Simulation summary

monoclinic GaBiO2 (C2/m, #12) by DFT-PBEsol → mean density of states in a window of roughly ±0.4 eV centred on EF 0.123 states/eV per atom